Calculated properties

We ran DFT (PBEsol) on Rb2TeCl4Br2 (I4/mmm) (on the lattice of Cs2TeCl4Br2) and found that its hole mass (harmonic mean over directions) is 1.361 m_e.
We ran r²SCAN+D3(BJ)-ATM on Cs$_2$Li$_4$UO$_6$ (P$\bar{3}$m1, trigonal) and found that its hole mass (harmonic mean over directions) is 1.480 m_e.
When nickel oxide (R$\bar{3}$m, rhombohedral) (uniaxially strained by -0.75% along [1$\bar{1}$00]) is calculated with TM (remark: doubtful), the hole mass (harmonic mean over directions) is 0.919 m_e. Experimentally, unstrained NiO (rocksalt, Fm-3m) has a hole mass of 6 m_e.
When K$_2$Li$_2$HfS$_4$ (C2/m, monoclinic) ([010]–[001] shear strain: +1.12%) is calculated with hybrid DFT (HSE06) (remark: doubtful), the hole mass (harmonic mean over directions) is 0.720 m_e.
We ran PBEsol+SOC on ScCsSe2 (R-3m) and found that its hole mass (harmonic mean over directions) is 0.348 m_e.
When HgSiCl$_6$ (R$\bar{3}$, rhombohedral) is calculated with GLLB-SC, the hole mass (harmonic mean over directions) is 1.504 m_e.
We ran mBJ on C4H7I2NS2 (Cc) and found that its hole mass (harmonic mean over directions) is 6.475 m_e.
We ran r²SCAN+D3(BJ) on fcc Ar (Fm-3m) (at 1.5 GPa) (remark: doubtful) and found that its hole mass (harmonic mean over directions) is 1.938 m_e.
When Ba3As2S8 (P-3m1) (+1.5% biaxial strain in the (0001) plane, other dimensions held) is calculated with DFT (r2SCAN) (remark: doubtful), the hole mass (harmonic mean over directions) is 0.864 m_e.
When Li2ZnGeTe4 (I-42m) is calculated with DFT (PBEsol) (remark: doubtful), the hole mass (harmonic mean over directions) is 0.269 m_e.
When TlAlW$_2$O$_8$ (P$\bar{3}$m1, trigonal) is calculated with AM05 (remark: doubtful), the hole mass (harmonic mean over directions) is 2.224 m_e.
We ran WC on LiCuBi$_2$O$_2$S$_2$ (P$\bar{4}$m2, tetragonal) (remark: doubtful) and found that its hole mass (harmonic mean over directions) is 0.913 m_e.
We ran rVV10 on C6H7N3O3 (P21/c) (-0.8% biaxial strain in the (001) plane) (remark: doubtful) and found that its hole mass (harmonic mean over directions) is 5.401 m_e.
When PN$_2$Br$_5$ (P1, triclinic) is calculated with DFT-LDA (remark: doubtful), the hole mass (harmonic mean over directions) is 1.976 m_e.
We ran DFT (PBEsol) on HfSeCl$_2$ (R3m, rhombohedral) and found that its hole mass (harmonic mean over directions) is 0.638 m_e.
When In$_2$TiBr$_2$I$_4$ (C2/m, monoclinic) (same cell size and shape as In$_2$ZrBr$_2$I$_4$) is calculated with DFT (r2SCAN) (remark: doubtful), the hole mass (harmonic mean over directions) is 0.770 m_e.
We ran DFT (r2SCAN) on Mg3 S4 Se1 Sr3 Te1 (No. 5) and found that its hole mass (harmonic mean over directions) is 0.724 m_e.
When In$_5$GaAlN$_7$ (R3m, rhombohedral) (uniaxially strained by -0.5% along [0001]) is calculated with MS0 (remark: doubtful), the hole mass (harmonic mean over directions) is 0.657 m_e.
When ordered Mg$_{0.2}$Hg$_{0.4}$Zn$_{0.4}$Se (I$\bar{4}$m2, tetragonal) is calculated with DFT (r2SCAN), the hole mass (harmonic mean over directions) is 0.215 m_e.
When C4H4TlI3N2 (P-1) (at 2 GPa) is calculated with rVV10 (remark: doubtful), the hole mass (harmonic mean over directions) is 4.871 m_e.
We ran LAK on ordered LiSn$_{0.5}$Ge$_{0.5}$S$_2$ (Cm, monoclinic) (remark: doubtful) and found that its hole mass (harmonic mean over directions) is 0.733 m_e.
When HgMg$_2$S$_3$ (P3m1, trigonal) is calculated with DFT-LDA, the hole mass (harmonic mean over directions) is 0.365 m_e.
When indium monosulfide (Pnnm, orthorhombic) (uniaxially strained by -3% along [100]) is calculated with TASK, the hole mass (harmonic mean over directions) is 0.657 m_e.
When Bi$_2$SiN$_2$O$_2$ (P$\bar{3}$m1, trigonal) (same cell size and shape as Bi$_2$CN$_2$O$_2$) is calculated with SCAN, the hole mass (harmonic mean over directions) is 0.995 m_e and the median energy of the optical transitions is 4.580 eV.